DFT results

With r2SCAN+rVV10 and r2SCAN, we obtain for Cd4TeSe3 in Pmm2 a position of the strongest infrared absorption band of 168 cm^-1, an integrated intensity of the strongest infrared absorption band of 285 km/mol, a summed IR intensity ΣI_IR of 1219 km/mol and a highest polar LO phonon frequency of 201 cm^-1.

With r2SCAN+rVV10, we obtain for HgZn2Se3 in Cc (remark: without LO-TO splitting) a top zone-centre optical mode of 226 cm^-1.

Calculations on InIrO$_4$ in P2/c (for T = 600 K) with r2SCAN meta-GGA yield a 3rd-order/2nd-order force ratio in percent for thermal displacements with classical statistics of 22, a Γ$_{4ph}$ as a percentage of Γ$_{total}$ for heat-carrying phonons of 8 and a wave-like tunneling share of κ$_L$ in percent of 6.

Calculations on n-type conduction in Bi$_3$NbO$_7$ in C222$_1$ with r2SCAN+SOC yield a peak thermoelectric power factor per relaxation time at 300 K for a thermopower magnitude of 100 μV/K or more of 7.9 ×10¹⁰ W/(m K² s).